Calculated properties

Formula  Space group  System  Method  Result
NbW  Cmme, #67  -  DFT-PBEsol  lowest optical phonon at the zone centre (negative if imaginary) 98.08 cm⁻¹
KAlTe2  I4/mcm  +1% biaxial strain in the (001) plane  DFT-PBEsol  energy relative to the unstrained cell 0.812 meV/atom; mean in-plane stress, positive in tension 0.425 GPa